Simulation summary

[LAK on r2SCAN geometries] amorphous oxide with a metal composition of In:Ga:Zn = 3:1:1, O atom (bonded to 3 In and 1 Ga; 3.42 Å from the defect) at interstitial H (charge +1; as a hydroxyl; nearest metals Zn at 2.2 Å, In at 2.4 Å, In at 2.6 Å, Ga at 2.6 Å and In at 2.9 Å) (remark: such values missed their lab check; a learned potential made the glass): ¹⁷O quadrupole coupling C_Q (eQV_zz/h) = -2.49 MHz
[HSE06 on r2SCAN geometries] amorphous oxide with a metal composition of In:Ga:Zn = 1:1:2, O atom (bonded to 2 In and 2 Zn; 3.24 Å from the defect) at an O vacancy (charge +2; the missing O was bonded to 2 In and 2 Zn; nearest metals Zn at 2.3 Å, In at 2.3 Å, In at 2.4 Å, Zn at 2.9 Å and Zn at 3.2 Å) (remark: such values missed their lab check; a learned potential made the glass; includes a lasting rearrangement of the glass; the sign means little, as η is near 1): ¹⁷O quadrupole coupling C_Q (eQV_zz/h) = 2.25 MHz
[r2SCAN] In-Ga-O in the amorphous phase (In:Ga at. ratio 1:1), O atom (bonded to 2 In and 1 Ga; 2.70 Å from the defect) at interstitial H (charge -1; as H on metal; nearest metals In at 1.8 Å, Ga at 2.9 Å, Ga at 3.0 Å, Ga at 3.2 Å and Ga at 3.3 Å) (remark: such values missed their lab check; a learned potential made the glass; usually not the lowest form at this charge): ¹⁷O quadrupole coupling C_Q (eQV_zz/h) = 5.54 MHz, EFG asymmetry parameter η = 0.59
[r2SCAN with semicore states] amorphous oxide with a metal composition of In:Ga:Zn = 1:4:1, O atom (bonded to 3 Ga at 1.81 to 2.08 Å), defect-free, quenched sample 6 (remark: such values missed their lab check; a learned potential made the glass): ¹⁷O quadrupole coupling C_Q (eQV_zz/h) = 5.11 MHz
[LAK on r2SCAN geometries] Ga-Zn-O in the amorphous phase (Ga:Zn at. ratio 5:1), O atom (bonded to 2 Ga and 1 Zn; 3.04 Å from the defect) at interstitial H (charge -1; as a hydroxyl; nearest metals Ga at 2.4 Å, Zn at 2.5 Å, Zn at 2.5 Å, Ga at 2.6 Å and Ga at 2.7 Å) (remark: such values missed their lab check; a learned potential made the glass; metals trap two of the electrons; includes a lasting rearrangement of the glass): ¹⁷O quadrupole coupling C_Q (eQV_zz/h) = 4.62 MHz
[r2SCAN with semicore states] amorphous oxide with a metal composition of In:Ga:Zn = 1:3:2, O atom (bonded to 1 In, 1 Ga and 1 Zn at 1.87 to 2.13 Å), defect-free, quenched sample 8 (remark: such values missed their lab check; a learned potential made the glass): ¹⁷O quadrupole coupling C_Q (eQV_zz/h) = 4.10 MHz
[r2SCAN] In-Ga-O in the amorphous phase (In:Ga at. ratio 3:1), O atom (bonded to 4 In; 2.76 Å from the defect) (the higher in coupling of 2 such) at an O vacancy holding one H (charge +1; as H on metal; the missing O was bonded to 4 In; nearest metals In at 2.0 Å, In at 2.2 Å, In at 2.4 Å, In at 2.6 Å and In at 3.3 Å) (remark: such values missed their lab check; a learned potential made the glass): ¹⁷O quadrupole coupling C_Q (eQV_zz/h) = 3.63 MHz, EFG asymmetry parameter η = 0.26
[r2SCAN] Ga-Zn-O in the amorphous phase (Ga:Zn at. ratio 1:5), O atom (bonded to 1 Ga and 3 Zn; 3.45 Å from the defect) at an O vacancy holding one H (charge -1; as H on metal; the missing O was bonded to 4 Zn; nearest metals Zn at 1.6 Å, Zn at 1.8 Å, Zn at 2.1 Å, Zn at 2.3 Å and Zn at 3.1 Å) (remark: such values missed their lab check; a learned potential made the glass; it may ionize in a larger cell; metals trap two of the electrons, and in HSE06 such forms are almost never as stable as charge +1): ¹⁷O quadrupole coupling C_Q (eQV_zz/h) = 3.40 MHz, EFG asymmetry parameter η = 0.55
[LAK on r2SCAN geometries] Ga-Zn-O in the amorphous phase (Ga:Zn at. ratio 1:1), O atom (bonded to 1 Ga and 3 Zn; 3.60 Å from the defect) at an O vacancy holding one H (charge -1; as H on metal; the missing O was bonded to 2 Ga and 1 Zn; nearest metals Ga at 1.8 Å, Ga at 1.8 Å, Zn at 2.4 Å, Zn at 3.0 Å and Zn at 3.3 Å) (remark: such values missed their lab check; a learned potential made the glass; metals trap two of the electrons): ¹⁷O quadrupole coupling C_Q (eQV_zz/h) = -2.86 MHz
[LAK on r2SCAN geometries] amorphous In-Ga-Zn oxide (In:Ga:Zn = 3:2:1), O atom (neighbours Ga at 1.87 Å (which has 4 O), Zn at 1.91 Å (3 O), In at 2.18 Å (5 O), In at 2.48 Å (6 O); 2.47 Å from the defect) at an O vacancy (charge +2; the missing O was bonded to 2 In, 1 Ga and 1 Zn; nearest metals In at 2.3 Å, In at 2.3 Å, Ga at 2.3 Å, Zn at 2.4 Å and Ga at 3.6 Å) (remark: such values missed their lab check; a learned potential made the glass; includes a lasting rearrangement of the glass): ¹⁷O quadrupole coupling C_Q (eQV_zz/h) = -1.94 MHz, EFG asymmetry parameter η = 0.19
[HSE06 on r2SCAN geometries] In-Zn-O in the amorphous phase (In:Zn at. ratio 1:1), O atom (bonded to 1 In and 2 Zn; 2.46 Å from the defect) at an O vacancy (charge 0; the missing O was bonded to 1 In and 3 Zn; nearest metals In at 1.5 Å, Zn at 1.9 Å, Zn at 2.2 Å, Zn at 2.9 Å and Zn at 3.3 Å) (remark: such values missed their lab check; a learned potential made the glass; the sign means little, as η is near 1): ¹⁷O quadrupole coupling C_Q (eQV_zz/h) = -4.42 MHz
[r2SCAN] In-Ga-O in the amorphous phase (In:Ga at. ratio 2:1), O atom (bonded to 2 In and 2 Ga; 2.85 Å from the defect) at an O vacancy holding two H (charge +2; as one H on metal and a hydroxyl; the missing O was bonded to 2 In and 2 Ga; nearest metals Ga at 1.9 Å, In at 2.2 Å, In at 2.3 Å, Ga at 3.3 Å and Ga at 3.5 Å) (remark: such values missed their lab check; a learned potential made the glass): ¹⁷O quadrupole coupling C_Q (eQV_zz/h) = -2.24 MHz, EFG asymmetry parameter η = 0.86
[LAK on r2SCAN geometries] amorphous oxide with a metal composition of In:Ga:Zn = 2:1:1, O atom (bonded to 3 In and 1 Ga; 2.48 Å from the defect) at an O vacancy with one H 3.4 Å away (charge -1; as H on metal; the missing O was bonded to 3 In and 1 Zn; the metals nearest to the vacant site are Ga at 1.6 Å, In at 1.7 Å, In at 2.4 Å, Zn at 3.0 Å and In at 3.6 Å) (remark: such values missed their lab check; a learned potential made the glass; metals trap two of the electrons, and in HSE06 such forms are almost never as stable as charge +1): ¹⁷O quadrupole coupling C_Q (eQV_zz/h) = 3.31 MHz
[LAK on r2SCAN geometries] amorphous In-Ga-Zn oxide (In:Ga:Zn = 5:1:3), O atom (bonded to 2 In and 1 Zn at 1.89 to 2.12 Å), defect-free, quenched sample 5 (remark: such values missed their lab check; a learned potential made the glass): ¹⁷O quadrupole coupling C_Q (eQV_zz/h) = 3.93 MHz
[HSE06 on r2SCAN geometries] In-Zn-O in the amorphous phase (In:Zn at. ratio 5:1), O atom (bonded to 4 In; 3.15 Å from the defect) at an O vacancy (charge +2; the missing O was bonded to 3 In; nearest metals In at 2.1 Å, In at 2.1 Å, In at 2.7 Å, Zn at 3.0 Å and In at 3.8 Å) (remark: such values missed their lab check; a learned potential made the glass): ¹⁷O quadrupole coupling C_Q (eQV_zz/h) = 3.61 MHz
[LAK on r2SCAN geometries] amorphous In-Ga-Zn oxide (In:Ga:Zn = 2:3:1), O atom (bonded to 2 In, 1 Ga and 1 Zn; to 1 In, 1 Ga and 1 Zn without the defect; 3.20 Å from the defect) at an O vacancy (charge 0; the missing O was bonded to 1 In, 1 Ga and 2 Zn; nearest metals Ga at 1.3 Å, Zn at 1.8 Å, Zn at 1.9 Å, In at 2.4 Å and In at 3.3 Å) (remark: such values missed their lab check; a learned potential made the glass): ¹⁷O quadrupole coupling C_Q (eQV_zz/h) = 3.29 MHz
[HSE06 on r2SCAN geometries] In-Ga-O in the amorphous phase (In:Ga at. ratio 1:5), O atom (bonded to 1 In and 2 Ga; 3.26 Å from the defect) at interstitial H (charge -1; as a hydroxyl; nearest metals Ga at 2.4 Å, In at 2.6 Å, Ga at 2.7 Å, Ga at 2.9 Å and Ga at 2.9 Å) (remark: such values missed their lab check; a learned potential made the glass; metals trap two of the electrons, and in HSE06 such forms are almost never as stable as charge +1): ¹⁷O quadrupole coupling C_Q (eQV_zz/h) = 6.49 MHz
[HSE06 on r2SCAN geometries] Ga-Zn-O in the amorphous phase (Ga:Zn at. ratio 2:1), O atom (bonded to 2 Ga and 1 Zn; 2.76 Å from the defect) (the higher in coupling of 2 such) at an O vacancy with one H 3.6 Å away (charge -1; as H on metal; the missing O was bonded to 2 Ga and 1 Zn; the metals nearest to the vacant site are Ga at 1.5 Å, Ga at 1.6 Å, Zn at 2.1 Å, Ga at 3.2 Å and Ga at 3.2 Å) (remark: such values missed their lab check; a learned potential made the glass; metals trap two of the electrons; includes a lasting rearrangement of the glass): ¹⁷O quadrupole coupling C_Q (eQV_zz/h) = 5.98 MHz
[r2SCAN with semicore states] amorphous In-Zn oxide (In:Zn = 2:1), O atom (bonded to 4 In at 2.14 to 2.22 Å), defect-free, quenched sample 8 (remark: such values missed their lab check; a learned potential made the glass): ¹⁷O quadrupole coupling C_Q (eQV_zz/h) = 2.01 MHz
[r2SCAN] In-Zn-O in the amorphous phase (In:Zn at. ratio 1:5), O atom (neighbours Zn at 1.87 Å (which has 4 O), Zn at 1.89 Å (4 O), In at 2.02 Å (6 O); 2.35 Å from the defect) at an O vacancy holding two H (charge 0; as two H on metals; the missing O was bonded to 2 In and 2 Zn; nearest metals Zn at 2.1 Å, Zn at 2.1 Å, In at 2.2 Å, In at 2.8 Å and Zn at 3.2 Å) (remark: such values missed their lab check; a learned potential made the glass): ¹⁷O quadrupole coupling C_Q (eQV_zz/h) = 4.53 MHz, EFG asymmetry parameter η = 0.51
[LAK on r2SCAN geometries] amorphous oxide with a metal composition of In:Ga:Zn = 10:1:1, O atom (bonded to 4 In; 2.77 Å from the defect) at interstitial H (charge +1; as a hydroxyl; nearest metals In at 2.5 Å, In at 2.6 Å, In at 2.6 Å, In at 2.7 Å and In at 3.2 Å) (remark: such values missed their lab check; a learned potential made the glass): ¹⁷O quadrupole coupling C_Q (eQV_zz/h) = 3.41 MHz
[HSE06 on r2SCAN geometries] amorphous oxide with a metal composition of In:Ga:Zn = 1:2:1, O atom (bonded to 1 In and 2 Ga; 3.14 Å from the defect) at an O vacancy (charge 0; the missing O was bonded to 1 In, 1 Ga and 1 Zn; nearest metals Ga at 1.7 Å, In at 1.8 Å, Zn at 1.9 Å, Ga at 3.7 Å and In at 4.0 Å) (remark: such values missed their lab check; a learned potential made the glass): ¹⁷O quadrupole coupling C_Q (eQV_zz/h) = 5.09 MHz
[HSE06 on r2SCAN geometries] amorphous oxide with a metal composition of In:Ga:Zn = 3:1:2, O atom (bonded to 2 In and 1 Ga; 1.97 Å from the defect) at interstitial H (charge +1; as a hydroxyl; nearest metals In at 2.4 Å, In at 2.4 Å, Ga at 2.4 Å, Zn at 2.6 Å and Zn at 3.2 Å) (remark: such values missed their lab check; a learned potential made the glass): ¹⁷O quadrupole coupling C_Q (eQV_zz/h) = 4.74 MHz
[r2SCAN] amorphous Ga-Zn oxide (Ga:Zn = 1:2), O atom (bonded to 4 Zn; to 3 Zn without the defect; 3.15 Å from the defect) at an O vacancy holding one H (charge +1; as H on metal; the missing O was bonded to 2 Ga and 1 Zn; nearest metals Ga at 2.1 Å, Zn at 2.3 Å, Ga at 2.4 Å, Ga at 3.0 Å and Zn at 3.2 Å) (remark: such values missed their lab check; a learned potential made the glass; includes a lasting rearrangement of the glass): ¹⁷O quadrupole coupling C_Q (eQV_zz/h) = 1.67 MHz, EFG asymmetry parameter η = 0.37